When H6SiC2P2O6 [P63, no. 173] is calculated with r²SCAN+rVV10, the net magnetic moment μ is 0.00 μB/atom.
We ran hybrid DFT (HSE06) on Ge3Mg2O8 [P4332, no. 212] and found that its calculated minimum direct band gap is 5.45 eV and its crystallographic density Dx is 4.68 g/cc.
When GeMo2Ni3 [P63/mmc, no. 194] is calculated with DFT (r2SCAN) (remark: the magnetic order is undecided), the largest atomic magnetic moment is 0.48 μB, the μ_0M_s is 0.00 T, the abs((N_↑ − N_↓)/(N_↑ + N_↓)) at EF is 0.00 % and the magnetic energy difference ΔE = E_other − EFM (lowest-energy other order) is -2 meV per magnetic atom.
When B15N16P [C2, no. 5] is calculated with HSE06+D3, the ΔEf is -1.25 eV/atom.